First-principles data

trigonal Sn2GeSe3 [P3m1, No. 156] was studied in MACE-MPA-0 (machine-learned potential) (remark: doubtful; without LO-TO splitting), where its highest Γ-point phonon frequency equals 166 cm⁻¹.
monoclinic Au2Pt [C2/m, No. 12] (-1.2% uniaxial strain along [100]) was studied in r2SCAN (remark: without LO-TO splitting), where its highest Γ-point phonon frequency equals 161 cm⁻¹.
tetragonal ZnIr2Zr [P4/mmm, No. 123] was studied in r2SCAN (remark: without LO-TO splitting), where its highest Γ-point phonon frequency equals 221 cm⁻¹.
HfCu2 [P6/mmm] (+2.25% biaxial strain in the (0001) plane) was studied in SG4 (remark: without LO-TO splitting), where its highest Γ-point phonon frequency equals 223 cm⁻¹.
Within r2SCAN+D3(BJ), monoclinic YScO3 [P2_1/m, No. 11] (remark: without LO-TO splitting) is found to have a highest Γ-point phonon frequency of 678 cm⁻¹.
Within r2SCAN, ZnSiO3 ilmenite (at 10 GPa) (remark: without LO-TO splitting) is found to have a highest Γ-point phonon frequency of 830 cm⁻¹.
Within PET-OMat-S (machine-learned potential), Nb2PtAu [I4/mmm] (remark: without LO-TO splitting) is found to have a highest Γ-point phonon frequency of 205 cm⁻¹.
Within HSE06, cubic Cu7Si [Fm-3m, No. 225] (+1% uniaxial strain along [110], other dimensions held) (remark: without LO-TO splitting) is found to have a highest Γ-point phonon frequency of 266 cm⁻¹.
rhombohedral Cd2YAsO6 [R3, No. 146] was studied in PBEsol (remark: without LO-TO splitting), where its highest Γ-point phonon frequency equals 716 cm⁻¹.
cubic FeSi2 [Fm-3m, No. 225] (+1% biaxial strain in the (111) plane) was studied in MACE-MPA-0 (machine-learned potential) (remark: without LO-TO splitting), where its highest Γ-point phonon frequency equals 271 cm⁻¹.
Within PBEsol, Hf2ZrPtS8 [C2/m] (remark: without LO-TO splitting) is found to have a highest Γ-point phonon frequency of 333 cm⁻¹.
Within BEEF-vdW, cubic Pd2ZrMg [Fm-3m, No. 225] (remark: without LO-TO splitting) is found to have a highest Γ-point phonon frequency of 248 cm⁻¹.
Within PBEsol, triclinic GaAlIn2B2As6 [P1, No. 1] (on the lattice of In2AlGaB2P6) (remark: without LO-TO splitting) is found to have a highest Γ-point phonon frequency of 704 cm⁻¹.
cubic NiPdTiSi [F-43m, No. 216] was studied in PBEsol (remark: without LO-TO splitting), where its highest Γ-point phonon frequency equals 266 cm⁻¹.
Within HSE06, CrB-type ZrSi (+2.4% uniaxial strain along [010]) (remark: without LO-TO splitting) is found to have a highest Γ-point phonon frequency of 399 cm⁻¹.
Within r2SCAN, chalcopyrite ZnGeSb2 (remark: without LO-TO splitting) is found to have a highest Γ-point phonon frequency of 227 cm⁻¹.